DFT results

Formula  Method  Remark  Reaction energy with each species adsorbed separately [eV]
reaction H2* → 2 H* on Al-terminated D023-ZrAl3(110)  r2SCAN+rVV10//rev-vdW-DF2  not checked against measurements  -0.60